Computed values

We ran r2SCAN+rVV10 on rhombohedral Ge3S5Se (R3, No. 146) and found that its E_form is -0.3 eV atom⁻¹.